Compound, Case, Theory, Result
interstitial H solute at the symmetric tilt grain boundary of C11b WSi2 with boundary plane (114) and tilt axis [1-10], "most energetically favourable site, 1 impurity atom per 0.82 nm²", r²SCAN, r_min(H–W) measured from the solute 1.92 Å; r_min(H–Si) measured from the solute 2.29 Å; atoms-in-molecules (AIM) charge of the H solute atom -0.36 e; Voronoi polyhedral volume of the H solute atom 9.5 Å^3
H at the Σ3 (112)[1-10] symmetric tilt grain boundary in bcc W, "most stable site, one solute atom per 0.74 nm²", r²SCAN, r_min(H–W) measured from the solute 1.96 Å; atoms-in-molecules (AIM) charge of the H solute atom -0.49 e; Voronoi polyhedral volume of the H solute atom 9.1 Å^3